At the r²SCAN level, an O atom (bonded to 1 In, 1 Ga and 2 Zn; 2.56 Å from the defect) at an O vacancy holding one H (charge -1; as H on metal; the missing O was bonded to 1 In, 1 Ga and 1 Zn; nearest metals In at 1.7 Å, Ga at 1.8 Å, Zn at 2.1 Å, Zn at 2.8 Å and Ga at 3.1 Å) in amorphous InGaZnO4 (cooled at 3 K/ps) (remark: such values missed their lab check; a learned potential made the glass; metals trap two of the electrons, and in HSE06 such forms are almost never as stable as charge +1) shows a quadrupole coupling C_Q of ¹⁷O of -3.23 MHz and a field-gradient asymmetry η of 0.83. According to r2SCAN+rVV10, the reaction [C11H19O2]* + Mo(CO)6 → [C11H19O2]Mo(CO)5* + CO at a full inhibitor layer of 2,2,6,6-tetramethyl-3,5-heptanedione (enol) (bound by Hthd + OH* → C11H19O2* + H2O; 1.4 per nm²) on amorphous SiO2 with 4.1 OH per nm² (1.45 nm² cell) (remark: not checked against measurements; one patch of a glass that a learned potential made; the reference layer relaxed to a lower form; the slab has a lower form) has a reaction energy (from the separated reactants to the adsorbed products) of 0.88 eV and a reaction energy (from the separated reactants to the separated products) of 1.04 eV.